## pre-reactive complex for the protonolysis reaction Mo(OH)₃Cl₂ + H₂O → Mo(OH)₄Cl + HCl in the gas phase, doublet spin state
r2SCAN-D4//ωB97X-D3(BJ) results
remark: not checked against measurements
enthalpy relative to the separated reactants at 298 K: -55.2 kJ mol⁻¹